Calculated properties

We ran r2SCAN on diamond (C) and found that its total infrared intensity is 0.00 km/mol. We ran r2SCAN+rVV10 and r2SCAN on InSr2SbSe5 (space group Cmc21) and found that its total infrared intensity is 2684 km/mol and its highest polar longitudinal frequency is 248 cm-1. When SnCa2Se3 (space group Immm) is calculated with r2SCAN+rVV10 and r2SCAN, the total infrared intensity is 2523 km/mol and the highest polar longitudinal frequency is 246 cm-1. We ran r2SCAN+rVV10 and r2SCAN on Sn2RbBr5 (space group I4/mcm) and found that its total infrared intensity is 1232 km/mol and its highest polar longitudinal frequency is 188 cm-1.